Q: What does r²SCAN give for MoFeRh₂ (space group No. 139)?
A: The elastic constant (C11) is 327 GPa, the elastic constant (C12) is 211 GPa, the elastic constant (C13) is 190 GPa, the elastic constant (C33) is 409 GPa, the elastic constant (C44) is 148 GPa and the elastic constant (C66) is 192 GPa.

Task: estimate the r²SCAN result for SrLaRh₄ (space group No. 216).
Answer: elastic constant (C11) 179 GPa, elastic constant (C12) 109 GPa and elastic constant (C44) 52.1 GPa

Q: What does r²SCAN+rVV10 give for La6CN2 (space group C2/m)?
A: The elastic constant (C44) is 18.9 GPa, the elastic constant (C55) is 28.3 GPa, the elastic constant (C66) is 15.6 GPa, the elastic constant (C15) is 2.0 GPa, the elastic constant (C25) is 10.5 GPa and the elastic constant (C35) is 9.9 GPa.

Q: What does r²SCAN give for YScAg₄ (space group No. 123)?
A: The elastic constant (C11) is 112 GPa, the elastic constant (C12) is 82.5 GPa, the elastic constant (C13) is 67.9 GPa, the elastic constant (C33) is 149 GPa, the elastic constant (C44) is 42.0 GPa and the elastic constant (C66) is 71.8 GPa.